Calculated properties

## In4GaP5 in Imm2, (100) surface, 8.2 Å film
DFT (PBEsol) results
calculated energy band gap: 1.23 eV
experimental value: bulk Ga0.2In0.8P (alloy, F-43m): band gap 1.54 eV (single crystal, 300 K, direct, absorption)

## Ba2LaTaO6 in R-3, substitutional Hf impurity at the Ta site, 1 in 4
WC results
net μ_spin per cell: 1 Bohr magnetons
maximum local spin moment: 0.120 Bohr magnetons

## GeCrTe3 in R-3, sheet, 1 layer
DFT-LDA results
maximum local spin moment: 3.423 Bohr magnetons

## In2AlPAs2 in P3m1, neutral As vacancy defect (next to 1 Al and 3 In), 24-atom cell
DFT (PBE) results
remark: doubtful: the moment doesn't fit the electron count, so bands are partly filled on this k-mesh
net μ_spin per cell: 0.553 Bohr magnetons
maximum local spin moment: 0.035 Bohr magnetons

## NaLiHfWO6 in R3
DFT (PBE) results
formation energy from the elements: -2.57 eV per atom

## Rb2O in R-3m, (11-20) surface, 10.7 Å film
r2SCAN meta-GGA results
E_vac − E_VBM: 2.15 eV

## ordered Sn0.5Si0.5O2 in P-42_1m
r2SCAN meta-GGA results
remark: doubtful: it includes the strain energy of another functional's geometry
formation energy from the elements: -2.31 eV per atom

## ZnO, film, in (100) orientation,, about 11 Å thick
DFT (PBEsol) results
unit-cell parameter a: 3.240 angstrom
cell length b: 5.516 angstrom
average nearest-neighbor distance ⟨dNN⟩: 1.899 angstrom
height difference Δz between the highest and lowest atoms: 8.861 angstrom